Computed values

With CCSD(T)//PBE0-D3(BJ), we obtain for the gas-phase reaction WO2Cl → WO2 + Cl a 298 K enthalpy of reaction of 447.8 kJ/mol.
Calculations on the gas-phase reaction cyclo[CH(SiI3)CHCHCHCH] → cyclo[CH(SiI2)CHCHCHCH] + I with ωB97M-V//PBE0-D3(BJ) (remark: not checked against measurements) yield a 298 K enthalpy of reaction of 287.7 kJ/mol.
Calculations on the gas-phase reaction BiCl3 + H2O → BiCl2(OH) + HCl with ωB97M-V//PBE0-D3(BJ) (remark: not checked against measurements) yield a molar enthalpy of reaction, Δ_rH_m, at 298 K of 55.0 kJ/mol, a ΔG_rxn at 298 K and 1 bar of 53 kJ/mol, a ΔG_rxn at 500 K and 1 bar of 51 kJ/mol and a ΔG_rxn at 700 K and 1 bar of 48 kJ/mol.
Calculations on the gas-phase reaction P(NEt2)3 → P(NHEt)(NEt2)2 + C2H4 with CCSD(T)//PBE0-D3(BJ) (remark: not checked against measurements) yield a molar enthalpy of reaction, Δ_rH_m, at 298 K of 72.1 kJ/mol.
Calculations on the ligand redistribution SiHCl₃(g) + Zn(C₂H₅)₂(g) → SiCl₃CH₂CH₃(g) + ZnH(C₂H₅)(g) with CCSD(T)//ωB97X-D3(BJ) (remark: not checked against measurements) yield a H(products) − H(reactants) at 298 K of -37.1 kJ/mol.
Calculations on the gas-phase protolysis WOCl4 + (CH3)2NNH2 → WO(CH3N(CH3)NH)Cl3 + HCl with PBE0-D3(BJ)//ωB97X-D3(BJ) (remark: the same calculation in ωB97M-V missed its lab check on transition metals' reaction enthalpies) yield a H(products) − H(reactants) at 298 K of -39.1 kJ/mol.
With PW6B95-D3(BJ)//ωB97X-D3(BJ), we obtain for the gas-phase reaction Hf(CH3)2Cp2 + Si(OH)(OSiH3)3 → Hf(CH3)Cp2(OH) + Si(CH3)(OSiH3)3 (second reactant: a molecular model of a lone silanol; surface modeled: silica) (remark: not checked against measurements) a H(products) − H(reactants) at 298 K of -54.9 kJ/mol.
With CCSD(T)//PBE0-D3(BJ), we obtain for the gas-phase reaction Ga(OMe)3 → GaH(OMe)2 + HCHO (remark: not checked against measurements) a molar enthalpy of reaction, Δ_rH_m, at 298 K of 121.5 kJ/mol.
With PBE0-D3(BJ), we obtain for the gas-phase reaction SiMe2Cl2 + H2O → SiMe2Cl(OH) + HCl a molar enthalpy of reaction, Δ_rH_m, at 298 K of 1.2 kJ/mol and a reaction entropy at 298 K and 1 bar of 8 J/(mol K).
Calculations on the gas-phase reaction Ti(OMe)4 + H2S → Ti(OMe)3(SH) + MeOH with ωB97M-V//PBE0-D3(BJ) (remark: not checked against measurements) yield a molar enthalpy of reaction, Δ_rH_m, at 298 K of 32.0 kJ/mol, a ΔG_rxn at 298 K and 1 bar of 27 kJ/mol, a ΔG_rxn at 500 K and 1 bar of 21 kJ/mol and a ΔG_rxn at 700 K and 1 bar of 15 kJ/mol.
With ωB97M-V//PBE0-D3(BJ), we obtain for the gas-phase reaction Ru(acac)3 + HF → RuF(acac)2 + Hacac (acac: acetylacetonato) (remark: not checked against measurements) a molar enthalpy of reaction, Δ_rH_m, at 298 K of 123.2 kJ/mol, a ΔG_rxn at 298 K and 1 bar of 101 kJ/mol, a ΔG_rxn at 500 K and 1 bar of 85 kJ/mol and a ΔG_rxn at 700 K and 1 bar of 69 kJ/mol.
Calculations on the gas-phase reaction TaF4(NMe2) → TaHF4 + MeN=CH2 with CCSD(T)//PBE0-D3(BJ) (remark: not checked against measurements) yield a molar enthalpy of reaction, Δ_rH_m, at 298 K of 218.8 kJ/mol.